According to MACE-MPA-0 (machine-learned potential), tetragonal CrPt4 (I4/m) (remark: not the ground state) has a bulk modulus K of 228 GPa.
According to GLLB-SC, KSbI4 (C2/m) (+0.75% biaxial strain in the (100) plane) has a calculated energy gap of 2.5 eV.
According to evGW0@r²SCAN, trigonal Ga8TeSe4S3 (P3m1) (-1.6% (0001) biaxial strain) has a calculated energy gap of 1.2 eV.
According to PBEsol, tetragonal Co4Cu3 (I4/mmm) (keeping the Co4Pt3 lattice) has a total magnetic moment per atom of 0.9 μ_B/atom.